| Compound | Space group | System | Method | Remark | Result |
|---|---|---|---|---|---|
| LaCu$_3$P$_2$ | P$\bar{3}$m1 | - | PET-OMat-S (machine-learned potential) | - | E$_f$ -0.6 eV per atom |
| HfZr$_2$Pd$_4$Ge$_2$Si$_2$ | Immm | - | PET-OMat-S (machine-learned potential) | - | bulk modulus 155 GPa |
| HfZrMoSe6 | R3 | - | TPSS | - | reflectance at 589 nm 37.54 %; index of refraction at 193 nm 1.635; extinction coefficient at 193 nm 1.813 |
| TiMo4Al | C2/m | -1.5% uniaxial strain along [001] | r²SCAN | - | theoretical band gap 0.0 eV |
| Mg$_3$Sc$_4$Al | P4/mmm | - | SevenNet-0 (machine-learned potential) | without LO-TO splitting | highest phonon wavenumber at q = 0 (without LO–TO splitting) 196 cm-1 |
| HNiS$_2$ | Pmn2$_1$ | - | r2SCAN+rVV10 | - | reflectance at 589 nm 39.02 %; index of refraction at 589 nm 3.064; extinction coefficient at 589 nm 1.893; index of refraction at 193 nm 1.541; extinction coefficient at 193 nm 0.943 |
| ordered TiSSe$_{0.5}$Te$_{0.5}$ | Pm | - | r2SCAN+rVV10 | - | E$_f$ -1.2 eV per atom |
| AuRh$_7$ | Fm$\bar{3}$m | - | PET-MAD-S 1.6 (machine-learned potential) | - | lowest zone-center optical phonon frequency (negative if imaginary) 94.21 cm-1 |
| ordered TaW$_{4.5}$Mo$_{0.5}$ | P$\bar{3}$m1 | (11$\bar{2}$0)-plane biaxial strain: -0.8% | PBEsol+DMFT | - | largest local d moment surviving at long times in the paramagnet 0.000 Bohr magnetons; largest instantaneous d-shell moment m$_{inst}$ 1.709 Bohr magnetons; quasiparticle mass renormalization 1.006 |
| CdHfO$_3$ | R$\bar{3}$ | lattice parameters set to CaHfO$_3$ values | HSE | - | theoretical band gap 4.5 eV |
| Ba$_3$TiO$_5$ | P$\bar{4}$3m | - | GGA-PBEsol | - | G$_H$ 21.60 GPa; isotropic Young's modulus in the Voigt–Reuss–Hill (VRH) scheme 59.21 GPa; C11 99.16 GPa; C12 64.75 GPa; C44 25.16 GPa |
| HgMg2Zn2SeTe4 | Cm | +1% biaxial strain in the (010) plane | r²SCAN | - | directionally averaged hole effective mass (harmonic mean) 0.249 mₑ; strain energy E$_s$ 1.482 meV atom⁻¹; direction-averaged in-plane stress σ$_{ip}$ (positive for tension) 0.787 GPa |